Computed values

Within optB86b-vdW, a neutral Pt-on-Pd antisite in Fe12PtPd3 in Im-3m (32-atom cell, from the pure elements) (remark: doubtful: it includes the strain energy of another functional's geometry) is found to have a defect formation energy of -0.56 eV.
Within r2SCAN, the point defect B_i^{×} in rhombohedral tin telluride Sn2Te3 in R-3m (in the tin-rich limit, using a cell of 35 atoms) (remark: doubtful: it includes the strain energy of another functional's geometry) is found to have a defect formation energy of 1.57 eV.
Within r2SCAN+rVV10, the point defect C_i^{×} in orthorhombic intermetallic TiCuAl6 in Cmmm (32-atom cell, μi = μi(pure element)) is found to have a defect formation energy of 1.80 eV.
Within HSE06, the point defect Vac_Ga^{×} in orthorhombic zinc gallium tin nitride ZnGa2SnN4 in Pmm2 (32-atom cell, μi = μi(pure element)) (remark: doubtful: it includes the strain energy of another functional's geometry) is found to have a defect formation energy of 7.03 eV.
Within LDA, the point defect Vac_N^{×} (next to 2 Al, 3 In and 1 Sc) in monoclinic ordered Sc0.5In0.375Al0.125N in Pm (32-atom cell, μi = μi(pure element)) (remark: doubtful: it includes the strain energy of another functional's geometry) is found to have a defect formation energy of 2.48 eV.
The point defect O_i^{×} in orthorhombic intermetallic CaMg4Rh in Pmma (48-atom cell, μi = μi(pure element)) was studied in rMS-RPBEl (remark: doubtful: it includes the strain energy of another functional's geometry), where its defect formation energy equals -4.14 eV.
A neutral S vacancy (next to 1 Cu and 3 In) in CuInS2 in R3m (28-atom cell, from the pure elements) was studied in PBEsol, where its defect formation energy equals 1.94 eV.
The point defect Vac_K^{×} in cubic K2N6NiO12Pb in Fm-3 (44-atom cell, μi = μi(pure element)) was studied in r2SCAN+rVV10, where its defect formation energy equals 4.06 eV.